- CaGa2S4 (calcium thiogallate) (space group Fddd), 300 K: r2SCAN lattice contribution to the thermal conductivity along a within one grain of size 100 nm 2.0 W/(m K), single-grain lattice thermal conductivity κ_l (b axis, 100 nm grain) 1.6 W/(m K), lattice thermal conductivity κ_L of an individual 100 nm crystallite along the c axis 1.0 W/(m K)
- Au2BaSSe3Sn (space group P1): HSE06 + SOC largest principal value of the undoped σ/τ tensor at 600 K 1.4e-05 ×10¹⁸ per Ω m s, largest principal value of the undoped σ/τ tensor at 900 K 0.0020 ×10¹⁸ per Ω m s, undoped σ/τ along the second-best conducting axis at 600 K 1e-05 ×10¹⁸ per Ω m s, undoped σ/τ along the second-best conducting axis at 900 K 0.0013 ×10¹⁸ per Ω m s, intrinsic conductivity per relaxation time σ/τ at 600 K along the least conductive axis 1e-05 ×10¹⁸ per Ω m s, intrinsic conductivity per relaxation time σ/τ at 900 K along the least conductive axis 0.0013 ×10¹⁸ per Ω m s
- BiGaNi2Ti2 (space group I-42d): r2SCAN effective LO phonon energy ħω_LO 35 meV
- Cs2BeF4 (cesium tetrafluoroberyllate) (space group Pnma), electron transport: HSE06 + SOC absolute Seebeck coefficient S(T = 600 K) at doping level N = 1e+18 cm⁻³ -482 μV K⁻¹, absolute Seebeck coefficient S(T = 600 K) at doping level N = 1e+19 cm⁻³ -287 μV K⁻¹, absolute Seebeck coefficient S(T = 600 K) at doping level N = 1e+20 cm⁻³ -116 μV K⁻¹
- PdPS (palladium phosphide sulfide) (space group Pbcn), 600 K: r2SCAN+rVV10 lattice contribution to the thermal conductivity along a within one grain of size 100 nm 0.83 W/(m K), single-grain lattice thermal conductivity κ_l (b axis, 100 nm grain) 7.3 W/(m K), lattice thermal conductivity κ_L of an individual 100 nm crystallite along the c axis 9.1 W/(m K)
- NV8 (space group P4_2/mnm), N 1s XPS peak, reference: TiN, in space group 225: r2SCAN Fermi-level-referenced binding energy (BE) 397.21 eV, core-level shift (CLS) 0.04 eV, initial-state contribution to the core-level shift -0.07 eV, screening contribution to ΔE_B 0.12 eV
- orthorhombic silicon disulfide, 300 K: r2SCAN+rVV10 lattice contribution to the thermal conductivity along a within one grain of size 100 nm 0.94 W/(m K), single-grain lattice thermal conductivity κ_l (b axis, 100 nm grain) 1.1 W/(m K), lattice thermal conductivity κ_L of an individual 100 nm crystallite along the c axis 26 W/(m K)
- cubic aluminum nitride (space group F-43m), mobile holes (h⁺): r2SCAN + SOC absolute Seebeck coefficient S(T = 600 K) at doping level N = 1e+18 cm⁻³ 818 μV K⁻¹, absolute Seebeck coefficient S(T = 600 K) at doping level N = 1e+19 cm⁻³ 620 μV K⁻¹, absolute Seebeck coefficient S(T = 600 K) at doping level N = 1e+20 cm⁻³ 422 μV K⁻¹, absolute Seebeck coefficient S(T = 600 K) at doping level N = 1e+21 cm⁻³ 228 μV K⁻¹
- inverse spinel copper(II) ferrite (space group Imma), 600 K: r2SCAN+U cubic anharmonicity of the forces at classical thermal amplitudes as a percentage of the harmonic term 26, % of heat-carrying phonon scattering from 4ph processes 12, percentage of κ_lat carried by phonon coherences 10
- As5La3Ti (space group P6_3/mcm): r2SCAN (remark: In frozen waves, with the same functional and other k-points, the mode nearest to the one at 42i cm⁻¹ lies at 66i, so that frequency is doubtful; In frozen waves, with the same functional and other k-points, the mode nearest to the one at 71 cm⁻¹ lies at 82, so that frequency is doubtful) axial strain ε_a (%) at a volume strain of 1% 0.32, axial strain ε_c (%) at a volume strain of 1% 0.37
- LaO2SeY (space group P2_1/m): r2SCAN α_e 2.61, conduction-band polaron binding energy 112 meV, conduction-band polaron mass 1.6 m_e, valence-band Fröhlich constant 2.70, binding energy E_pol of a hole polaron 118 meV, hole polaron effective mass 1.9 m_e
- AsNSr3 (space group Pnma), 300 K: r2SCAN+rVV10 median phonon mean free path for heat conduction 4.5 nm, thermal-conductivity-weighted median phonon group velocity 2.4 km/s, median heat-carrier lifetime 3.1 ps